Formula, System, Method, Remark, VIE [eV], IE_ad [eV]
gaseous SiH3(vinyl), name: vinylsilane, PBE0-D3(BJ)//ωB97X-D3(BJ), not checked against measurements, 10.15, 9.63